DFT results

| Crystal | Case | Theory | Remark | Quadrupole coupling C_Q of ¹⁷O [MHz] |
|---|---|---|---|---|
| amorphous InGaZnO4 of low density (5.24 g/cm³) | O atom (bonded to 2 In and 2 Zn; 3.96 Å from the defect) at an O vacancy (charge 0; the missing O was bonded to 2 In and 2 Zn; nearest metals In at 1.5 Å, Zn at 2.3 Å, In at 2.3 Å, Zn at 3.3 Å and Ga at 3.4 Å) | LAK on r2SCAN geometries | such values missed their lab check; a learned potential made the glass | 3.84 |
| amorphous multicomponent oxide with In, Ga and Zn cations in a mole ratio of 1:3:2 | O atom (bonded to 2 In and 1 Ga; 3.17 Å from the defect) at interstitial H (charge -1; as a hydroxyl; nearest metals Zn at 2.4 Å, Zn at 2.5 Å, Zn at 2.8 Å, In at 2.9 Å and Ga at 2.9 Å) | HSE06 on r2SCAN geometries | such values missed their lab check; a learned potential made the glass; metals trap two of the electrons, and in HSE06 such forms are almost never as stable as charge +1 | 4.53 |